* amorphous oxide of In and Ga in the atomic ratio 2:1, O atom (bonded to 3 In; 3.09 Å from the defect) at an O vacancy (charge +2; the missing O was bonded to 1 In and 2 Ga; nearest metals Ga at 2.6 Å, In at 2.7 Å, In at 2.9 Å, Ga at 2.9 Å and Ga at 3.5 Å): r²SCAN (remark: such values missed their lab check; a learned potential made the glass; includes a lasting rearrangement of the glass) ¹⁷O quadrupole coupling C_Q (eQV_zz/h) 5.06 MHz, quadrupole asymmetry parameter η 0.42